{"formula": "CaPd2Sb", "sg": "No. 62", "case": "(001) surface, 9.1 Å film", "xc": "HISS", "density of states within about 0.2 eV of the Fermi level [states/eV per atom]": 0.335}
{"formula": "Cd2Zn4S3Se3", "sg": "No. 6", "case": "Sb substitutional on Se (Sb_Se) (site 2 of 3), 1 in 6", "xc": "LDA", "remark": "doubtful", "net spin moment of the cell [μB]": 0.000, "largest spin moment on one atom [μB]": 0.000}
{"formula": "Pt3Ag5", "sg": "No. 123", "case": "(110) surface, 5.9 Å film", "xc": "HSE", "remark": "doubtful: it includes the strain energy of another functional's geometry", "surface energy [J/m2]": 1.23}
{"formula": "Ni8Ga2Sb", "case": "(001) slab, about 11 Å thick (on the ordered crystal's own axes)", "xc": "PBEsol+DMFT", "largest lasting moment of a d shell in the paramagnet [μB]": 0.378, "largest instantaneous moment of a d shell [μB]": 1.004, "mass enhancement of the quasiparticles": 1.682}
{"formula": "ScAl2Si", "sg": "No. 123", "case": "Sn substitutional on Al (Sn_Al), 1 in 16", "xc": "TM", "remark": "doubtful: it includes the strain energy of another functional's geometry", "substitution energy [eV]": 0.28}
{"formula": "Zr6C5", "sg": "No. 12", "case": "(110) surface, 4.7 Å film", "xc": "r²SCAN", "density of states within about 0.2 eV of the Fermi level [states/eV per atom]": 0.784}
{"formula": "CaRuGa2", "sg": "No. 166", "case": "Ir substitutional on Ru (Ir_Ru), 1 in 8", "xc": "GGA-PBEsol", "density of states within about 0.4 eV of the Fermi level [states/eV per atom]": 0.476}
{"formula": "Pt12Co2Ni", "sg": "No. 87", "xc": "GGA-PBEsol", "volume [Å³/atom]": 14.2}
{"formula": "UWB4", "sg": "No. 65", "case": "Hf substitutional on U (Hf_U), 1 in 4", "xc": "GGA-PBEsol", "remark": "doubtful", "net spin moment of the cell [μB]": 0.002, "largest spin moment on one atom [μB]": 0.001}
{"formula": "SrSb2", "sg": "No. 11", "case": "(010) surface, 6.5 Å film", "xc": "GGA-PBEsol", "remark": "doubtful", "density of states within about 0.2 eV of the Fermi level [states/eV per atom]": 0.348}
{"formula": "Ca4OCl6", "sg": "P63mc", "case": "N substituting for O, 1 in 4", "xc": "SevenNet-0 (machine-learned potential)", "substitution energy [eV]": 5.35}
{"formula": "V3AsN", "sg": "Cmcm", "case": "(110) surface, 11.7 Å film", "xc": "GGA-PBEsol", "work function [eV]": 3.90}
{"formula": "BiGaSe3", "sg": "No. 11", "case": "(010) surface, 11.7 Å film", "xc": "r²SCAN", "remark": "doubtful: the cells may differ in a second way, such as a distortion that only some of them made, so their differences needn't come from the stated change", "ionization energy [eV]": 5.62}
{"formula": "Ca3Pt4Si2", "sg": "C2/m", "case": "(010) surface, 4.2 Å film", "xc": "HSE", "density of states within about 0.2 eV of the Fermi level [states/eV per atom]": 0.325}
{"formula": "Hf7Ti5N16", "sg": "Pm", "xc": "v2-sregTM", "remark": "doubtful", "mean electron effective mass [m_e]": 1.25}
{"formula": "SnZnS2", "sg": "No. 8", "case": "isolated sheet, 1 layer", "xc": "r²SCAN+D3(BJ)", "remark": "doubtful", "ionization energy [eV]": 6.14}